- Mo(cyclo[C(CHCH3)CHCHCHCHCH])(PhEt) adsorbed on Mo(110) precovered with 9.1 O per nm², 1.75 nm² cell, PhEt: ethylbenzene: r²SCAN+rVV10//rev-vdW-DF2 (remark: the same calculation in rev-vdW-DF2 missed its lab check on clean surfaces) formation energy (against Mo(s), CH4(g) and H2(g)) 15.15 eV
- In-Ga-Zn oxide (amorphous, 4:1:1 metal atomic ratio), O atom (bonded to 3 In at 2.07 to 2.14 Å), quenched, defect-free, sample ID 3: r²SCAN with semicore states (remark: such values missed their lab check; a learned potential made the glass) quadrupole coupling C_Q of ¹⁷O 2.73 MHz